Calculated properties

With r²SCAN, we obtain for Pd₄CuGaAs in P4/mmm a cell volume per atom of 15.0 Å³/atom. With r²SCAN, we obtain for ZrMoSb₄ in Cm a cell volume per atom of 23.4 Å³/atom. With r²SCAN, we obtain for TiTaNb₂C₄ in P2/m a cell volume per atom of 10.9 Å³/atom. Calculations on LiNbAs2O7 in P1 with r²SCAN yield a cell volume per atom of 13.2 Å³/atom. Calculations on RbCeSnSe₃ in P2₁/m with r²SCAN+rVV10 yield a cell volume per atom of 34.4 Å³/atom. Calculations on NiO₂F in P1̄ with r²SCAN+U+rVV10 yield a cell volume per atom of 11.4 Å³/atom. Calculations on Ba₆Ru₃O₁₄ in P3 with r²SCAN yield a cell volume per atom of 17.9 Å³/atom. Calculations on Ba3Pd2Bi4 in C2/m with r²SCAN+rVV10 yield a cell volume per atom of 31.5 Å³/atom.